First-principles data

gas-phase reaction Hf(OH)(OMe)3 → Hf(OMe)3 + OH by a collision-limit estimate on CCSD(T)//PBE0-D3(BJ) (remark: not checked against measurements) => log10 of an upper bound on the high-pressure rate constant in s⁻¹ (200 °C) -42.1, log10 of an upper bound on the high-pressure rate constant in s⁻¹ (300 °C) -31.6, log10 of an upper bound on the high-pressure rate constant in s⁻¹ (400 °C) -24.3
the gas-phase reaction GaBr3(py) → GaBr3 + pyridine, py: pyridine by a collision-limit estimate on CCSD(T)//PBE0-D3(BJ) (remark: not checked against measurements) => log10 of an upper bound on the high-pressure rate constant in s⁻¹ (200 °C) 2.8, log10 of an upper bound on the high-pressure rate constant in s⁻¹ (300 °C) 5.5, log10 of an upper bound on the high-pressure rate constant in s⁻¹ (400 °C) 7.4
gas-phase reaction VMeCl3 → VCl3 + Me by a collision-limit estimate on CCSD(T)//PBE0-D3(BJ) (remark: not checked against measurements; the program warned about an electronic state) => log10 of an upper bound on the high-pressure rate constant in s⁻¹ (200 °C) -2.2, log10 of an upper bound on the high-pressure rate constant in s⁻¹ (300 °C) 1.2, log10 of an upper bound on the high-pressure rate constant in s⁻¹ (400 °C) 3.7
gas-phase reaction Cr(CO)5(PH3) → Cr(CO)5 + PH3 by a collision-limit estimate on ωB97M-V//PBE0-D3(BJ) (remark: not checked against measurements) => log10 of an upper bound on the high-pressure rate constant in s⁻¹ (200 °C) 2.5, log10 of an upper bound on the high-pressure rate constant in s⁻¹ (300 °C) 5.2, log10 of an upper bound on the high-pressure rate constant in s⁻¹ (400 °C) 7.0
the gas-phase reaction Ti(SiH3)(OMe)3 → Ti(OMe)3 + SiH3 by a collision-limit estimate on PBE0-D3(BJ) (remark: not checked against measurements) => log10 of an upper bound on the high-pressure rate constant in s⁻¹ (200 °C) -2.7, log10 of an upper bound on the high-pressure rate constant in s⁻¹ (300 °C) 1.1, log10 of an upper bound on the high-pressure rate constant in s⁻¹ (400 °C) 3.7
gas-phase reaction Mo(PF3)3 → Mo(PF3)2 + PF3 by a collision-limit estimate on ωB97M(2)//PBE0-D3(BJ) (remark: not checked against measurements; a ground state's spin is unsure) => log10 of an upper bound on the high-pressure rate constant in s⁻¹ (400 °C) -0.4
gas-phase reaction [Li(OMe)]2 → 2 Li(OMe) by a collision-limit estimate on PBE0-D3(BJ) (remark: not checked against measurements) => log10 of an upper bound on the high-pressure rate constant in s⁻¹ (400 °C) -1.5
gas-phase reaction NiCl2 → NiCl + Cl by a collision-limit estimate on CCSD(T)//PBE0-D3(BJ) (remark: not checked against measurements; the program warned about an electronic state; a large T1 diagnostic) => log10 of an upper bound on the high-pressure rate constant in s⁻¹ (200 °C) -26.2, log10 of an upper bound on the high-pressure rate constant in s⁻¹ (300 °C) -18.7, log10 of an upper bound on the high-pressure rate constant in s⁻¹ (400 °C) -13.5